Simulation summary

With PBEsol ΔSCF on r²SCAN+rVV10 geometries, we obtain for a surface In atom (bonded to 4 O and F, and to Cl of the adsorbate; 1.2 Å below the adsorbate-free surface's top heavy atom) beside reacted SiMe3Cl (split into C3H9FSi (with F from the slab, with no bond to the surface) and Cl (on In)) on fluorinated bixbyite In2O3(111) with a bridging fluorine density of 3.4 × 10¹⁴ cm⁻² (coverage 0.56 per nm²) (remark: its lab check passed, but had no case like this; its calibration, in a metal, may not carry over; other products may be lower) an EB(In 3d5/2) (adsorbate-free surface E_vac = 0, calibrated to one experimental line) of 450.24 eV.